crystal, space group, functional, remark, excess enthalpy over a mechanical mixture of Pmc21 Al₂PAs and Pmc21 Al₂SbAs [meV/atom]
Al₄As₂PSb, "Pm, #6", WC, doubtful: it includes the strain energy of another functional's geometry, 26.26